{"compound": "L10 VIr", "space_group": "P4/mmm", "system": "Pt substituting for V, 1 in 16", "method": "r2SCAN+D3(BJ)-ATM", "mean density of states in a window of roughly ±0.4 eV centred on EF [states/eV per atom]": 0.913, "spin polarisation near the Fermi level [%]": 0.40, "M_tot per cell [μ_B]": 2.967, "largest on-site spin moment [μ_B]": 1.086}
{"compound": "C3 Si2", "space_group": "No. 8", "method": "optB88-vdW", "calculated largest eigenvalue gap in the neighborhood of the Fermi level [eV]": 0.795, "calculated highest occupied to lowest unoccupied eigenvalue gap [eV]": 0.795}
{"compound": "C1 Si1 Zr2", "space_group": "No. 31", "system": "(100) surface, thickness t = 9.6 Å", "method": "r2SCAN meta-GGA", "remark": "doubtful: it includes the strain energy of another functional's geometry", "surface energy γ [J/m²]": 1.49}
{"compound": "F1 O1 Sc1", "space_group": "No. 62", "system": "P dopant on an O site, 1 out of 16", "method": "GGA-PBEsol", "substitution energy [eV]": 8.70}
{"compound": "Al1 Ni3 Tl1 Y1", "space_group": "No. 74", "method": "PET-OMat-S (machine-learned potential)", "formation energy from the elements [eV/atom]": -0.31}
{"compound": "Al5 Cu2 Ni3", "space_group": "No. 65", "system": "(100) surface, thickness t = 4.1 Å", "method": "PET-OMat-S (machine-learned potential)", "surface energy γ [J/m²]": 1.34}
{"compound": "In2 S3", "space_group": "No. 109", "system": "Te dopant on a S site (2-fold site), 1 out of 18", "method": "HSE06 hybrid DFT", "calculated largest eigenvalue gap in the neighborhood of the Fermi level [eV]": 2.438, "calculated highest occupied to lowest unoccupied eigenvalue gap [eV]": 2.438, "lab value": "undoped In2 S3 (β, I41/amd): band gap = 2.1 eV (indirect)"}
{"compound": "Ir4 Ni5", "space_group": "No. 139", "method": "HSE06 hybrid DFT", "mean density of states in a window of roughly ±0.2 eV centred on EF [states/eV per atom]": 0.901}
{"compound": "O4 S3 Y4", "space_group": "No. 38", "system": "F dopant on an O site (site 2 of 3), 1 out of 12", "method": "GGA-PBEsol", "remark": "doubtful", "calculated largest eigenvalue gap in the neighborhood of the Fermi level [eV]": 1.080}
{"compound": "F6 Fe1 Y1", "space_group": "No. 225", "system": "(001) surface, thickness t = 8.2 Å", "method": "LDA+U", "ionization energy [eV]": 8.90}
{"compound": "Al4 In2 P5 Sb1", "space_group": "No. 156", "system": "neutral antisite P on the In sublattice (next to 4 P), supercell size: 36 atoms, reference: pure elements", "method": "r2SCAN meta-GGA", "defect formation energy [eV]": 2.58}
{"compound": "orthorhombic BeSiN2", "space_group": "Pna21", "system": "B substituting for Be, 1 in 8", "method": "r2SCAN meta-GGA", "calculated largest eigenvalue gap in the neighborhood of the Fermi level [eV]": 5.517, "calculated highest occupied to lowest unoccupied eigenvalue gap [eV]": 0.000}
{"compound": "Cd3 Mg1 Se2 Te2", "space_group": "No. 35", "system": "Au dopant on a Cd site (site 1 of 2), 1 out of 12", "method": "r2SCAN meta-GGA", "unit-cell parameter a [Å]": 8.804, "cell length b [Å]": 8.925, "c lattice constant [Å]": 6.341, "average distance from the dopant site to its 4 nearest neighbors [Å]": 2.677, "change in cell volume per atom [%]": -0.826}
{"compound": "Ge1 Si4 Sn1", "space_group": "No. 6", "system": "Ga dopant on a Si site (site 4 of 8), 1 out of 16", "method": "DFT-LDA", "remark": "doubtful: it includes the strain energy of another functional's geometry", "substitution energy [eV]": -0.05}
{"compound": "Sb2 Sc1 Y1", "space_group": "No. 59", "method": "GGA-PBEsol", "mean density of states in a window of roughly ±0.2 eV centred on EF [states/eV per atom]": 0.158, "Hill shear modulus [GPa]": 36.98, "Hill Young's modulus EH [GPa]": 94.03, "Voigt-Reuss-Hill Poisson ratio ν_VRH": 0.271, "longitudinal wave speed cL in a polycrystal [km s⁻¹]": 4.468, "aggregate shear-wave velocity VS [km s⁻¹]": 2.503}
{"compound": "Cd4 S3 Te1", "space_group": "No. 6", "system": "neutral Cd-site vacancy (site 2 of 4), 32-atom supercell", "method": "AM05", "remark": "doubtful", "M_tot per cell [μ_B]": 0.001}
{"compound": "Hf3Nb3TiC7", "space_group": "Cm", "system": "neutral C vacancy (site 2 of 7), 42-atom cell", "method": "r2SCAN+SOC", "mean density of states in a window of roughly ±0.4 eV centred on EF [states/eV per atom]": 0.230}
{"compound": "Al1 Cu6 Ga1 Zr4", "space_group": "No. 42", "method": "r2SCAN-L", "mean density of states in a window of roughly ±0.4 eV centred on EF [states/eV per atom]": 0.641}
{"compound": "O3 Si1 Zn1", "space_group": "No. 62", "system": "neutral Si-site vacancy, 40-atom supercell", "method": "SCAN+rVV10", "remark": "doubtful: the moment doesn't fit the electron count, so bands are partly filled on this k-mesh", "M_tot per cell [μ_B]": 3.772, "largest on-site spin moment [μ_B]": 0.232}
{"compound": "wolframite-type InVO4", "space_group": "No. 13", "system": "Hg dopant on an In site, 1 out of 4", "method": "r2SCANh", "remark": "doubtful: a hybrid seldom loses a moment, so this one has probably kept a false state from its start", "calculated largest eigenvalue gap in the neighborhood of the Fermi level [eV]": 2.130, "calculated highest occupied to lowest unoccupied eigenvalue gap [eV]": 0.000, "M_tot per cell [μ_B]": 0.000, "largest on-site spin moment [μ_B]": 0.000}
{"compound": "Al2 Ga1 P3", "space_group": "No. 156", "system": "neutral P-site vacancy (next to 3 Al and 1 Ga), supercell size: 24 atoms, reference: pure elements", "method": "r2SCAN meta-GGA", "defect formation energy [eV]": 4.40}
{"compound": "Ga1 O4 Rh1", "space_group": "No. 109", "system": "(110) surface, thickness t = 11.2 Å", "method": "r2SCAN meta-GGA", "work function [eV]": 7.43}
{"compound": "ScVO3", "space_group": "R-3", "system": "(10-11) surface, 8.5 Å film", "method": "HSE06 hybrid DFT", "remark": "doubtful: it includes the strain energy of another functional's geometry", "surface energy γ [J/m²]": 1.84}
{"compound": "alpha′-CoFe", "method": "GGA-PBEsol", "spin polarisation near the Fermi level [%]": -64.38, "largest on-site spin moment [μ_B]": 2.761, "lab value": "ordered moment = 3.05 μB (ordered CsCl type, for Fe, approximate)"}